Calculated properties

A15 V3Si (Pm-3n), neutral Si-on-V antisite, 32-atom cell, V-rich / PET-OMAD-S (machine-learned potential) / energy of formation 2.22 eV
Si4TaTi (F222) / DFT (LDA) / density of electronic states g(E) within roughly 0.4 eV on either side of the Fermi level 0.274 states/eV per atom
B1 SbY, substitutional La impurity at the Y site, site fraction 1/16 / WC / density of electronic states g(E) within roughly 0.4 eV on either side of the Fermi level 0.160 states/eV per atom
Mg3Zn2O5 (C2/m), neutral Mg-on-Zn antisite, 30-atom cell, from the pure elements / SevenNet-0+D3(BJ) (machine-learned potential) / energy of formation -2.95 eV
GeNi6Si (P4/mmm), substitutional Al impurity at the Ni site (next to 8 Ni and 4 Si), dopant: Al, 8.33% / DFT-PBE / density of electronic states g(E) within roughly 0.4 eV on either side of the Fermi level 0.583 states/eV per atom
InGaAlAs3 (P3m1), (11-20) surface, 8.2 Å film / DFT-PBEsol / calculated band gap 1.04 eV
Mo2SeTe3 (P3m1), neutral Se-on-Mo antisite (next to 3 Se and 3 Te), 24-atom cell, from the pure elements / DFT (LDA) (remark: doubtful: it includes the strain energy of another functional's geometry) / energy of formation 3.91 eV
ClRe3S4 (P-1) / PBE+D3(BJ) / hole effective mass m_h* harmonically averaged over directions 0.723 m0
(11-20)-oriented CuPt-ordered AsGa2P surface (R3m), 7.8 Å thin film / DFT (LDA) (remark: doubtful: it includes the strain energy of another functional's geometry) / surface energy 0.89 J/m^2
(11-20)-oriented Al2Ga2InSb5 surface (R3m), 6.7 Å thin film / DFT-PBE / surface energy 0.46 J/m^2
Al4NiRu (R-3m), substitutional Cu impurity at the Ru site, site fraction 1/4 / SevenNet-0 (machine-learned potential) / substitution energy E_sub 0.06 eV
Sb3ScSe2Te4, neutral Te-on-Se antisite (3-fold site) in a sheet, 20-atom supercell / DFT-HSE06 (remark: doubtful) / electron affinity χ 3.89 eV
C3NbTaTi (P3m1), substitutional Mo impurity at the Ta site, site fraction 1/4 / DFT-r2SCAN / substitution energy E_sub 1.65 eV
AsTi (P63/mmc), substitutional Hf impurity at the Ti site, site fraction 1/16 / DFT-PBE / substitution energy E_sub -0.07 eV
stannite Cu2CdGeSe4 (I-42m), (100) surface, 14.3 Å film / DFT-PBEsol / average distance from each atom to its closest neighbor 2.372 Å / geometric slab thickness excluding atomic radii 14.47 Å / shortest interatomic contact 2.236 Å
(100)-oriented AsCuSiZr surface (P4/nmm), 7.3 Å thin film / optB86b-vdW / work function φ 4.71 eV